DFT results

Crystal & System & Theory & Remark & Total spin population on the Al atoms [electrons] & Total spin population on the Ga atoms [electrons] & Total spin population on the N atoms [electrons] & Total spin population on the O atoms [electrons] \\
\hline
wurtzite AlN & O atom occupying a N lattice site paired with a Ga atom occupying an Al lattice site, net charge 0, electron spin 1/2, roughly Cs local symmetry & DD-PBE0 on HSE06 geometries & this charge is never the stable one & 0.15 & 0.39 & 0.31 & 0.15 \\